Computed values

In experiments on HfAu (P4/nmm), a = 3.46 Å (TiCu type (B11)). Calculations on HfAu (space group P4/nmm, No. 129) with r²SCAN yield a density of 16.17 g cm⁻³, a unit-cell parameter a of 3.492 Å, a lattice constant c of 6.326 Å and an average of the 12 shortest interatomic distances from the Hf site of 3.092 Å.

With HSE06, we obtain for CsKAg₂O₄ (space group C2, No. 5) a density of 3.985 g cm⁻³, a nearest-neighbor distance averaged over all atoms of 2.193 Å, a unit-cell parameter a of 7.025 Å, a b lattice parameter of 9.752 Å, a lattice constant c of 5.836 Å and an interaxial angle β in the conventional cell of 109.7 degrees.

When Pd2Al (Pnma) is measured, the density is 9.339 g/cm³ (X-ray). Calculations on Pd₂Al (space group Cmc2₁, No. 36) with r²SCAN yield a density of 8.864 g cm⁻³, a nearest-neighbor distance averaged over all atoms of 2.531 Å, a unit-cell parameter a of 2.886 Å, a b lattice parameter of 9.397 Å, a lattice constant c of 6.626 Å and a mean radius of the first coordination shell around the palladium site of 2.728 Å.

With r²SCAN, we obtain for Nb₂MoAu (space group P4/mmm, No. 123) a density of 11.53 g cm⁻³, a nearest-neighbor distance averaged over all atoms of 2.792 Å, a unit-cell parameter a of 3.308 Å, a lattice constant c of 6.301 Å and an average of the 14 shortest interatomic distances from the Nb site of 3.007 Å.

With r²SCAN, we obtain for CaScAu₂Ga₂ (space group P3̄m1, No. 164) a density of 8.505 g cm⁻³, a nearest-neighbor distance averaged over all atoms of 2.761 Å, a unit-cell parameter a of 4.473 Å, a lattice constant c of 6.968 Å and an average of the 14 shortest interatomic distances from the Ca site of 3.311 Å.

Calculations on NiCuS2 (space group P-4m2) with rVV10 yield a density of 4.419 g cm⁻³, a nearest-neighbor distance averaged over all atoms of 2.277 Å, a unit-cell parameter a of 3.840 Å, a lattice constant c of 4.749 Å and an average of the 4 shortest interatomic distances from the Cu site of 2.277 Å.

With r²SCAN, we obtain for HfNiSi (space group P4/nmm, No. 129) a density of 10.03 g cm⁻³, a nearest-neighbor distance averaged over all atoms of 2.478 Å, a unit-cell parameter a of 3.730 Å, a lattice constant c of 6.315 Å and an average of the 8 shortest interatomic distances from the Ni site of 2.497 Å.

With r²SCAN, we obtain for SrMg₃O₄ (space group Cmmm, No. 65) a density of 4.114 g cm⁻³, a nearest-neighbor distance averaged over all atoms of 2.181 Å, a unit-cell parameter a of 6.386 Å, a b lattice parameter of 8.990 Å, a lattice constant c of 3.158 Å and an average of the 6 shortest interatomic distances from the Sr site of 2.383 Å.

With r²SCAN, we obtain for Cu2CdGeS2Se2 (space group Fmm2) a density of 5.189 g cm⁻³, a nearest-neighbor distance averaged over all atoms of 2.342 Å, a unit-cell parameter a of 7.945 Å, a b lattice parameter of 7.974 Å, a lattice constant c of 10.79 Å and an average of the 4 shortest interatomic distances from the Ge site of 2.328 Å.

Calculations on ZrNbSe2Te2 (space group P2/m) with rVV10 yield a density of 6.156 g cm⁻³, a nearest-neighbor distance averaged over all atoms of 2.738 Å, a unit-cell parameter a of 6.497 Å, a b lattice parameter of 3.748 Å, a lattice constant c of 6.623 Å and an interaxial angle β in the conventional cell of 92.77 degrees.

With HSE06, we obtain for ordered AlSb₀.₂₅P₀.₇₅ (space group P2₁, No. 4) a density of 3.263 g cm⁻³, a nearest-neighbor distance averaged over all atoms of 2.378 Å, a unit-cell parameter a of 6.901 Å, a b lattice parameter of 6.895 Å, a lattice constant c of 6.902 Å and an interaxial angle β in the conventional cell of 90.26 degrees.

Calculations on Si₅Sn (space group I4̄m2, No. 119) with r²SCAN yield a density of 3.223 g cm⁻³, a nearest-neighbor distance averaged over all atoms of 2.408 Å, a unit-cell parameter a of 3.969 Å, a lattice constant c of 16.95 Å and an average of the 4 shortest interatomic distances from the Sn site of 2.549 Å.